Calculated properties

argon at the Σ5 (210)[001] symmetric tilt grain boundary in bcc molybdenum, one solute atom per 0.89 nm²
functional: RPBE
remark: the same calculation in r2SCAN missed its lab check
solute binding energy at the most stable site relative to a substitutional site in bulk Mo, negative if bound: -1.88 eV